Compound; Space group; System; Functional; Remark; Result
a-SiBCN containing 8 at.% H (Si28B24N54C8H10 cell); -; reaction Si-N + H2 → Si-H + H-N of one molecule with one Si-N bond, at one 1.86 Å bond picked for a low transition state, with the attacked Si bonded to 3 N and 1 C, and the leaving N to 3 Si at angles of 107° and 119° to the bond; r²SCAN+rVV10; "this method missed its lab check on reaction energies; the glass is a bond-switching model; this glass's gap and easiest reactions may be those of defects"; "reaction free energy (25 °C, 1 bar of each gas) -0.12 eV; reaction free energy (400 °C, 1 bar of each gas) 0.37 eV; reaction free energy (900 °C, 1 bar of each gas) 1.04 eV"
the gas-phase reaction Re(SiH3)(CO)5 → Re(CO)5 + SiH3; -; -; a collision-limit estimate on ωB97M-V//PBE0-D3(BJ); not checked against measurements; "log10 of an upper bound on the high-pressure rate constant in s⁻¹ at 200 °C -14.0; log10 of an upper bound on the high-pressure rate constant in s⁻¹ at 300 °C -8.3; log10 of an upper bound on the high-pressure rate constant in s⁻¹ at 400 °C -4.3"
NO adspecies on the Si termination of Mo3Si(110); -; -; r²SCAN+rVV10//rev-vdW-DF2; the same calculation in rev-vdW-DF2 missed its lab check on binding energies; "ΔG_ads (harmonic approximation, 200 °C, 10 Pa) -0.98 eV; ΔG_ads (harmonic approximation, 300 °C, 10 Pa) -0.74 eV; ΔG_ads (harmonic approximation, 400 °C, 10 Pa) -0.51 eV"
single Cu atom inserted into an amorphous SiN:H network with 20 at.% H; -; charge 0, mean over cells' lowest sites; r²SCAN+rVV10 on r²SCAN geometries; "not checked against measurements; the glass is a bond-switching model; the glass settled further in some cells; the guest binds to a flaw of the glass in some cells"; "solution energy with bulk copper as the reference state 2.00 eV; insertion energy relative to an isolated Cu atom -2.14 eV"
HF-induced splitting of Ga(OH)F(H2O)-OGa(OH)2(H2O) (Ga2O3 model cluster) at its Ga–O bond with H3O⁺ as co-reactant under aqueous conditions; -; 3 further explicit waters, etchant at 1 mol/L, its parts already together, a path on which the metal first binds the new group; ωB97M-V/SMD//B3LYP-D4; "this method missed its lab check; the metal has fewer neighbors than in many solids, so may react far more easily than its film; the metal may hold too few waters; ωB97M-V's barriers on metals are below measured ones; forms with a further bridge, which can be much lower, were left out"; "overall free-energy barrier ΔG‡ (25 °C, largest climb from the reactants or any earlier minimum) 47.1 kJ/mol; common logarithm of the transition-state theory (TST) rate per bond per second with 1 molar pre-associated etchant at 25 °C 4.5"
gas-phase formation of Ga(C2H5)2Cl and C2H6 from Ga(C2H5)3 and HCl by protonolysis; -; -; ωB97X-D3(BJ); -; "R_Ga–C (reacting bond in reactant 1) 1.98 Å; BO_Mayer(Ga–C) of the reacting bond in reactant 1 1.01; q(Ga) (Hirshfeld, reactant 1) 0.50 e; d(H–Cl) of the reacting bond in the second reactant 1.28 Å; BO_Mayer(H–Cl) of the reacting bond in reactant 2 0.99"
amorphous InGaZnO4; -; "O atom (bonded to 1 In, 1 Ga and 1 Zn; 3.41 Å from the defect) at an O vacancy (charge 0; the missing O was bonded to 1 In, 2 Ga and 1 Zn; nearest metals In at 1.6 Å, Zn at 2.0 Å, Ga at 2.3 Å, Ga at 2.5 Å and Ga at 2.8 Å)"; HSE06 on r²SCAN geometries; "such values missed their lab check; a learned potential made the glass"; NQCC C_Q for ¹⁷O 5.43 MHz
symmetric Σ5 [001] tilt grain boundary on the (310) plane of CsCl-type NiAl containing Sn in place of Al; -; 1.29 solute atoms per nm²; RPBE; not checked against measurements; segregation energy at the most favourable site relative to the corresponding bulk NiAl site, negative if bound -0.80 eV
the aqueous cleavage of the Si-Si bond of SiH2-SiH2 in the ring SiH2(SiH2)4 (a cluster model of amorphous silicon) by F⁻; -; 3 further explicit waters, etchant at 1 mol/L, associative path; ωB97M-V/C-PCM//B3LYP-D4; "this method missed its lab check; no saddle was found, so a constrained structure stands in for it; in ωB97M-V/SMD it lies below a neighboring minimum, so is no barrier from that side"; "ΔG‡ of TS2 (Si–Si scission, 25 °C) measured from the separated reactants 64.8 kJ/mol; relative Gibbs energy of the third transition state (Si-O bond formation, 25 °C, separated reactants = 0) 64.0 kJ/mol"
alpha-quartz SiO2; P3221; B on Si's site next to C on O's site, charge -1, spin 1, about C1 symmetry, nucleus: Si with 3 O at 1.63 to 1.64 Å and 1 C at 1.78 Å, 1.78 Å from the atom with the most spin; r²SCAN on HSE06 geometries; the isotropic part lacks core polarization; "Si-29 contact hyperfine constant 32.4 MHz; ²⁹Si anisotropic hyperfine parameter b (with A∥ = a + 2b) 2.89 MHz"
gas-phase dissociative electron attachment e⁻ + BCl3(NHMe2) → BCl3⁻ + HNMe2; -; -; ωB97M-V//ωB97X-D3(BJ); not checked against measurements; minimum energy thermochemically required for the reaction at 0 K 0.96 eV
polar o-HfO2 co-doped with cation-site Y (6.25%) and anion-site F (3.12%); -; stress-free, one quasi-random Hf30Y2O62F2 cell, single domain, axis 1 the long one and 3 along the polarization as counted from fluorite; DFT (PBEsol); not checked against measurements; "d33 -2.0 pm/V; d31 -2.6 pm/V; d32 -1.9 pm/V; d15 -2.7 pm/V; d24 7.4 pm/V; film piezoelectric modulus d33,f under substrate clamping, along c -3.41 pm/V"
AlN(10-10) passivated with one NH2 group on every outermost Al and one H atom on every outermost N; -; "band of the twist of NH2 bonded to Al and Hf (mixed with the bend of NH bonded to three Al; wag of NH2 bonded to Al and Hf; one mode per cell) at the reacting site after the step N-H* + HfCl4 → N-HfCl3* + HCl, 0.9 nm² cell"; r²SCAN+rVV10; "not checked against measurements; noisy force constants; the product may have lower forms"; out-of-plane IR intensity per cell 25 km/mol
Mo(110) (clean surface); -; reaction Ru(EtCp)2 → Ru(EtCp)* + EtCp* (Ru(EtCp)2 = bis(ethylcyclopentadienyl)ruthenium), 1.12 nm² cell, gas at 10 Pa; transition-state theory on rev-vdW-DF2//r²SCAN+rVV10; "this method missed its lab check on sticking probabilities; a higher saddle may lie on the way; crowded by its periodic images; the adsorbed molecule has a nearly broken bond; with estimated vibrations"; log10 of the forward rate constant from the adsorbed state (s⁻¹) at 250 °C 5.2
the aqueous cleavage of the Si-N bond of Si(NH2)3-NHSi(CH3)3 (a cluster model of SiCN) by water (helped by H3PO4); -; 3 further explicit waters, etchant at 1 mol/L, a second alternative to the lowest path found, associative path; LC-ωPBE-D3(BJ)/SMD//B3LYP-D4; "this method missed its lab check; ωB97M-V's Si-N barriers are far below those from measured etch rates"; overall free-energy barrier ΔG‡ (25 °C, largest climb from the reactants or any earlier minimum) 99.5 kJ/mol
gaseous GeMe2Et; -; name: ethyldimethylgermanium; ωB97M-V//ωB97X-D3(BJ); -; "cation relaxation energy (E_relaxed − E_neutral geometry) -1.00 eV; E(anion//anion) − E(anion//neutral) -0.65 eV"
tetragonal MoSi2; No. 139; silver-for-silicon substitution, rich limits set by the pure elements or spontaneous vacancies, ignoring other compounds; optB86b-vdW on r²SCAN geometries; "not checked against measurements; may not be converged with the cell's size"; "heat of solution of bulk silver at the Mo-rich limit 1.99 eV; heat of solution of bulk silver at the Si-rich limit 2.68 eV"
gaseous [TaCl5]2; -; name: tantalum pentachloride dimer; ωB97M-V//ωB97X-D3(BJ); not checked against measurements; "VIE 11.07 eV; adiabatic IE 9.85 eV; EA (vertical) 2.94 eV; EA_adiab 3.29 eV; negative-ion vertical detachment energy 3.65 eV"
Co(0001) with adsorbed CH2NH; -; -; RPBE//rev-vdW-DF2; the same calculation in rev-vdW-DF2 missed its lab check; "E_ads (negative if bound) -0.56 eV; reaction energy to form it from the gases CH4, NH3 and H2 1.89 eV"
P–Mn pair (neutral atoms, isolated); -; lowest electronic state found, head-on collision, by centre-of-mass energy; scalar-relativistic MP2; not checked against measurements; "minimum internuclear distance at a collision energy of 1 eV 1.812 Å; minimum internuclear distance at a collision energy of 3 eV 1.616 Å; minimum internuclear distance at a collision energy of 10 eV 1.379 Å; minimum internuclear distance at a collision energy of 30 eV 1.139 Å; minimum internuclear distance at a collision energy of 100 eV 0.894 Å; minimum internuclear distance at a collision energy of 300 eV 0.684 Å"
gas-phase ion-pair formation e⁻ + PCl2(SMe) → PCl2⁺ + SMe⁻ + e⁻; -; -; B2GP-PLYP-D3(BJ)//ωB97X-D3(BJ); not checked against measurements; minimum energy thermochemically required for the reaction at 0 K 9.49 eV
amorphous indium gallium oxide with an atomic In:Ga ratio of 2:1; -; "15 non-hydroxyl O atoms (those within 4 Å of the defect) at interstitial H (charge -1; as a hydroxyl; nearest metals Ga at 2.3 Å, In at 2.6 Å, Ga at 2.7 Å, In at 3.0 Å and Ga at 3.5 Å)"; r2SCAN meta-GGA; "not checked against measurements; a learned potential made the glass; it may ionize in a larger cell; metals trap two of the electrons, and in HSE06 such forms are almost never as stable as charge +1; includes a lasting rearrangement of the glass; without the cell's charged background, about 0.2 eV higher per unit of positive charge"; mean initial-state chemical shift in O 1s binding energy with respect to the same sites in the defect-free host -0.03 eV
Ag on free-standing 1L h-BN with a V_B under +6% biaxial strain (tensile); -; where it lands; r²SCAN+rVV10; this method missed its lab check; distance of the atom from the monolayer mid-plane 0.96 Å
thermal ALD of TaSi2 on Si-terminated TaSi2(10-12) from Ta(CH3)3Cl2, then SiH2I2; -; doses: 10 Pa for 2 s then 100 Pa for 10 s, with 5 s purges; a mean-field microkinetic model on r²SCAN+rVV10//rev-vdW-DF2 (worse than guessing on published processes); "this model missed its lab check; the model has no sink for the precursor's carbon, so any that stays limits growth; some by-products' volatility is assumed; saturation is unsure, as dense layers rebuild the surface; no growth of TaSi2, with solid SiC favoured; that may be false, as this functional puts deposition too far uphill; not yet steady"; "net Si GPC at 100 °C 0.012 atoms/nm²; net Ta GPC at 100 °C 0.0061 atoms/nm²"
an O vacancy with added H and F near the interface of amorphous HfO2 on amorphous In2O3; -; 0.6 Å into the amorphous In2O3 from interface 1; HSE06 hybrid DFT; "one site in one model; not checked against measurements"; binding energy (positive if bound) relative to a free H atom and a free F atom (charge 0 before and after) 6.71 eV
adlayer of EtCp on Si-terminated IrSi(011) (axes b < a < c); -; 1.57 nm² cell; optB88-vdW//rev-vdW-DF2; not checked against measurements; "integral formation energy per adsorbate at 0.6 nm⁻², CH4(g)/H2(g) references 5.81 eV; integral formation energy per adsorbate at 1.3 nm⁻², CH4(g)/H2(g) references 5.76 eV; integral formation energy per adsorbate at 1.9 nm⁻², CH4(g)/H2(g) references 5.76 eV; integral formation energy per adsorbate at 2.5 nm⁻², CH4(g)/H2(g) references 5.73 eV; integral formation energy per adsorbate at 3.2 nm⁻², CH4(g)/H2(g) references 5.87 eV; integral formation energy per adsorbate at 3.8 nm⁻², CH4(g)/H2(g) references 6.05 eV"
Ir adatom on porous free-standing graphene lacking one six-atom ring, the 6 dangling-bond edge atoms each capped by one H; -; -; rev-vdW-DF2 on r²SCAN+rVV10 geometries; the same calculation in r2SCAN+rVV10 missed its lab check; "energy at the penetration transition state, referenced to the free atom -2.00 eV; transition-state energy for passing through the sheet, relative to an adatom on the pristine sheet -0.50 eV"
(21-33) TB in WC-type MoP; -; -; RPBE; not checked against measurements; ideal work of separation 2.29 J m⁻²
amorphous Al2O3 with 7.2 OH per nm²; -; reaction O-H* + SiHCl3 → O-SiHCl2* + HCl, 1.11 nm² cell; ωB97M-V//r²SCAN+rVV10; "r2SCAN+rVV10 missed its lab check on barriers; includes a surface proton's move; one patch of a glass that a learned potential made; other bonds change too; the slab has a lower form"; Ea from the adsorbed state 0.11 eV
Ti–Ga pair (neutral atoms, isolated); -; lowest electronic state found, spin-unrestricted; scalar-relativistic r²SCAN; -; "2M_S at R = 1.2 Å 1; 2M_S at R = 1.3 Å 1; 2M_S at R = 1.4 Å 1; 2M_S at R = 1.5 Å 1; 2M_S at R = 1.6 Å 1; 2M_S at R = 1.8 Å 5"
Os–Bi pair (neutral atoms, isolated); -; lowest electronic state found, positive if the Bi end is positive; scalar-relativistic r²SCAN; -; "dipole moment μ at an interatomic distance of 1.6 Å 1.33 D; dipole moment μ at an interatomic distance of 1.8 Å 0.04 D; dipole moment μ at an interatomic distance of 2 Å 0.24 D; dipole moment μ at an interatomic distance of 2.2 Å 0.42 D; dipole moment μ at an interatomic distance of 2.4 Å 0.49 D"
orthorhombic (Pca2_1) HfO2(001) ferroelectric capacitor with Mo(110) electrodes at zero bias; -; 6 cation planes thick, bcc Mo strained to fit the film, abrupt single-domain model, polarization counted from cubic fluorite, planes counted from the interface that the polarization points away from; r²SCAN+rVV10; not checked against measurements; "cation–anion polar displacement along the film normal in cation plane 2 0.29 Å; cation–anion polar displacement along the film normal in cation plane 3 0.31 Å; cation–anion polar displacement along the film normal in cation plane 4 0.31 Å; cation–anion polar displacement along the film normal in cation plane 5 0.32 Å"